Calculated properties

Crystal  System  Functional  Remark  Result
N2H4 on (0001)-oriented ruthenium with a preadsorbed MeCp density of 1.9 × 10¹⁴ cm⁻²  surface cell area 1.59 nm²  optB88-vdW//rev-vdW-DF2  the same calculation in rev-vdW-DF2 missed its lab check on clean surfaces  adsorption energy (negative values indicate binding) -1.15 eV
a Ga dangling bond (backed by three N) with added NH2 near the interface of Al2SiO5 on GaN(0001)  0.8 Å into the GaN from interface 1, the Ga face, (0001), of GaN against Al2SiO5  HISS  one site in one model; the site was built around H, so may be tight; a lower structure may be missing; the passivant also bonds to other atoms; its depth differs with its charge; not checked against measurements  passivation reaction energy (negative if exothermic) exchanging atoms with N2 molecules and H2 molecules at a Fermi level at mid-gap of GaN -0.13 eV; energy of passivation by NH3 with release of 1/2 H2 (exothermic if negative), Fermi level at mid-gap of GaN 1.09 eV
reactant complex of the gas-phase ligand exchange MoH2(EtCp)2 + Zn(C2H5)2 → MoH(C2H5)(EtCp)2 + ZnH(C2H5)  multiplicity = 1  PW6B95-D3(BJ)//ωB97X-D3(BJ)  not checked against measurements  H_rel (298 K, separated reactants as zero) -55.7 kJ mol⁻¹
hydroxyl-covered (0001) face of alpha-Al2O3 with 15.3 bridged OH groups/nm²  band of the umbrella of CH3 bonded to Si (3 modes per cell) at the reacting site before the step O-SiMe3* + TiCl4 → O-TiCl3* + SiMe3Cl (earlier: SiMe3(NMe2) binds at O-H and loses NMe2 as HNMe2), cell area 1.4 nm²  DFT (PBEsol)  not checked against measurements  per-cell infrared absorption intensity for light polarized normal to the surface 34 km/mol